[DFT-HSE06] hexagonal Ca₂GaSiAs (P6₃/mmc): E_f = -0.75 eV per atom
[DFT-r2SCAN] hexagonal nickel germanide (NiGe) (P6₃/mmc): E_f = -0.24 eV per atom
[DFT-r2SCAN] monoclinic vanadium(V) oxyfluoride (VOF₃) (P2₁/c): E_f = -2.87 eV per atom
[DFT-r2SCAN] NbAl3B8 (P6/mmm): E_f = -0.23 eV per atom